1. amorphous InGaZnO4 of low density (5.24 g/cm³), O atom (neighbours Ga at 1.82 Å (which has 4 O), Zn at 1.98 Å (5 O), In at 2.08 Å (5 O)), defect-free, quenched sample 7, 1 eV broadening, energy scale calibrated to ZnO's measured peak: r²SCAN with a full core hole (remark: not checked against measurements; a learned potential made the glass) peak cross-section of the O K-edge absorption (1st of 3 peaks) 0.84 Mb, peak cross-section of the O K-edge absorption (2nd of 3 peaks) 0.86 Mb, peak cross-section of the O K-edge absorption (3rd of 3 peaks) 0.52 Mb
2. a-GaZnO (Ga:Zn = 1:5), O atom (neighbours Zn at 1.96 Å (which has 4 O), Zn at 1.97 Å (3 O), Zn at 2.05 Å (4 O), Zn at 2.09 Å (4 O); 2.95 Å from the defect) at an O vacancy (charge 0; the missing O was bonded to 2 Ga and 1 Zn; nearest metals Ga at 1.6 Å, Ga at 1.8 Å, Zn at 2.5 Å, Zn at 3.0 Å and Zn at 3.4 Å), 1 eV broadening, energy scale calibrated to ZnO's measured peak: LAK with a full core hole on r²SCAN geometries (remark: not checked against measurements; a learned potential made the glass) peak cross-section of the O K-edge absorption (1st of 4 peaks) 1.11 Mb, peak cross-section of the O K-edge absorption (2nd of 4 peaks) 0.78 Mb, peak cross-section of the O K-edge absorption (3rd of 4 peaks) 0.50 Mb, peak cross-section of the O K-edge absorption (4th of 4 peaks) 0.54 Mb
3. amorphous In-Zn oxide (In:Zn = 2:1), O atom (of a hydroxyl; neighbours In at 2.16 Å (which has 6 O), In at 2.17 Å (5 O), In at 2.33 Å (5 O); H at 0.990 Å; 0.99 Å from the defect) at interstitial H (charge +1; as a hydroxyl; nearest metals In at 2.6 Å, In at 2.6 Å, In at 2.7 Å, Zn at 2.8 Å and Zn at 2.9 Å), 1 eV broadening, energy scale calibrated to ZnO's measured peak: r²SCAN with half a core hole (remark: not checked against measurements; a learned potential made the glass) peak cross-section of the O K-edge absorption (1st of 2 peaks) 0.62 Mb, peak cross-section of the O K-edge absorption (2nd of 2 peaks) 1.65 Mb
4. a-GaZnO (Ga:Zn = 1:1), O atom (of a hydroxyl; neighbours Zn at 1.91 Å (which has 4 O), Zn at 1.99 Å (4 O), Ga at 2.35 Å (5 O); H at 0.993 Å; 0.99 Å from the defect) at interstitial H (charge +1; as a hydroxyl; nearest metals Zn at 2.2 Å, Zn at 2.5 Å, Ga at 2.7 Å, Zn at 2.7 Å and Ga at 2.8 Å), 1 eV broadening, energy scale calibrated to ZnO's measured peak: r²SCAN with a full core hole (remark: not checked against measurements; a learned potential made the glass; includes a lasting rearrangement of the glass) peak cross-section of the O K-edge absorption (the only peak) 1.25 Mb
5. amorphous-phase Ga2O3, O atom (neighbours Ga at 1.83 Å (which has 4 O), Ga at 1.85 Å (4 O), Ga at 1.86 Å (5 O); 2.79 Å from the defect) at an O vacancy (charge +2; the missing O was bonded to 2 Ga; nearest metals Ga at 2.5 Å, Ga at 2.9 Å, Ga at 3.2 Å, Ga at 3.4 Å and Ga at 3.6 Å), 1 eV broadening, energy scale calibrated to ZnO's measured peak: r²SCAN with a full core hole (remark: not checked against measurements; a learned potential made the glass; includes a lasting rearrangement of the glass) peak cross-section of the O K-edge absorption (1st of 3 peaks) 1.52 Mb, peak cross-section of the O K-edge absorption (2nd of 3 peaks) 1.00 Mb, peak cross-section of the O K-edge absorption (3rd of 3 peaks) 0.74 Mb
6. a-InZnO (In:Zn = 1:2), O atom (neighbours Zn at 1.91 Å (which has 4 O), Zn at 1.93 Å (4 O), In at 2.15 Å (5 O); 3.14 Å from the defect) at an O vacancy (charge +2; the missing O was bonded to 1 In and 3 Zn; nearest metals Zn at 2.5 Å, In at 2.8 Å, Zn at 2.9 Å, Zn at 3.0 Å and Zn at 3.1 Å), 1 eV broadening, energy scale calibrated to ZnO's measured peak: LAK with a full core hole on r²SCAN geometries (remark: not checked against measurements; a learned potential made the glass) peak cross-section of the O K-edge absorption (1st of 3 peaks) 0.84 Mb, peak cross-section of the O K-edge absorption (2nd of 3 peaks) 0.50 Mb, peak cross-section of the O K-edge absorption (3rd of 3 peaks) 0.53 Mb
7. amorphous In-Ga-Zn oxide (In:Ga:Zn = 3:2:1), O atom (neighbours In at 2.13 Å (which has 5 O), In at 2.29 Å (5 O), In at 2.32 Å (6 O), In at 2.33 Å (5 O); 2.4 Å from the defect) at an O vacancy (charge 0; the missing O was bonded to 3 In; nearest metals In at 1.9 Å, In at 1.9 Å, In at 2.5 Å, In at 3.0 Å and Ga at 3.4 Å), 1 eV broadening, energy scale calibrated to ZnO's measured peak: r²SCAN with a full core hole (remark: not checked against measurements; a learned potential made the glass) peak cross-section of the O K-edge absorption (1st of 5 peaks) 1.21 Mb, peak cross-section of the O K-edge absorption (2nd of 5 peaks) 0.60 Mb, peak cross-section of the O K-edge absorption (3rd of 5 peaks) 0.59 Mb, peak cross-section of the O K-edge absorption (4th of 5 peaks) 0.58 Mb, peak cross-section of the O K-edge absorption (5th of 5 peaks) 0.37 Mb
8. amorphous In-Zn oxide (In:Zn = 5:1), O atom (neighbours Zn at 1.95 Å (which has 4 O), In at 2.06 Å (5 O), In at 2.13 Å (6 O)), defect-free, quenched sample 2, 1 eV broadening, energy scale calibrated to ZnO's measured peak: LAK with a full core hole on r²SCAN geometries (remark: not checked against measurements; a learned potential made the glass) peak cross-section of the O K-edge absorption (1st of 3 peaks) 0.75 Mb, peak cross-section of the O K-edge absorption (2nd of 3 peaks) 0.69 Mb, peak cross-section of the O K-edge absorption (3rd of 3 peaks) 0.74 Mb
9. amorphous In-Ga-Zn-O (In:Ga:Zn = 1:1:2), O atom (neighbours Zn at 1.97 Å (which has 4 O), Zn at 2.07 Å (5 O), In at 2.13 Å (6 O), In at 2.29 Å (6 O)), defect-free, quenched sample 8, 1 eV broadening, energy scale calibrated to ZnO's measured peak: r²SCAN with half a core hole (remark: not checked against measurements; a learned potential made the glass) peak cross-section of the O K-edge absorption (1st of 3 peaks) 1.15 Mb, peak cross-section of the O K-edge absorption (2nd of 3 peaks) 0.95 Mb, peak cross-section of the O K-edge absorption (3rd of 3 peaks) 0.44 Mb
10. amorphous In-Ga-Zn-O (In:Ga:Zn = 1:4:1), O atom (neighbours Ga at 1.83 Å (which has 4 O), Ga at 1.99 Å (5 O), Zn at 2.09 Å (4 O); 3.23 Å from the defect) at an O vacancy (charge 0; the missing O was bonded to 2 Ga and 1 Zn; nearest metals Zn at 1.3 Å, Ga at 1.5 Å, Ga at 2.9 Å, Ga at 3.2 Å and Ga at 3.3 Å), 1 eV broadening, energy scale calibrated to ZnO's measured peak: r²SCAN with a full core hole (remark: not checked against measurements; a learned potential made the glass) peak cross-section of the O K-edge absorption (1st of 3 peaks) 1.32 Mb, peak cross-section of the O K-edge absorption (2nd of 3 peaks) 0.56 Mb, peak cross-section of the O K-edge absorption (3rd of 3 peaks) 0.55 Mb
11. amorphous In-Ga-Zn-O (In:Ga:Zn = 2:1:3), O atom (neighbours Zn at 1.88 Å (which has 3 O), In at 2.07 Å (5 O), In at 2.15 Å (5 O), Zn at 2.22 Å (5 O)), defect-free, quenched sample 3, 1 eV broadening, energy scale calibrated to ZnO's measured peak: LAK with a full core hole on r²SCAN geometries (remark: not checked against measurements; a learned potential made the glass) peak cross-section of the O K-edge absorption (1st of 2 peaks) 1.06 Mb, peak cross-section of the O K-edge absorption (2nd of 2 peaks) 0.63 Mb
12. a-InGaO (In:Ga = 2:1), O atom (of a hydroxyl; neighbours In at 2.13 Å (which has 5 O), In at 2.14 Å (6 O); H at 0.977 Å; 0.98 Å from the defect) at interstitial H (charge +1; as a hydroxyl; nearest metals In at 2.6 Å, In at 2.8 Å, In at 2.8 Å, Ga at 3.3 Å and In at 3.6 Å), 1 eV broadening, energy scale calibrated to ZnO's measured peak: r²SCAN with a full core hole (remark: not checked against measurements; a learned potential made the glass) peak cross-section of the O K-edge absorption (1st of 5 peaks) 0.70 Mb, peak cross-section of the O K-edge absorption (2nd of 5 peaks) 1.11 Mb, peak cross-section of the O K-edge absorption (3rd of 5 peaks) 0.93 Mb, peak cross-section of the O K-edge absorption (4th of 5 peaks) 0.84 Mb, peak cross-section of the O K-edge absorption (5th of 5 peaks) 0.50 Mb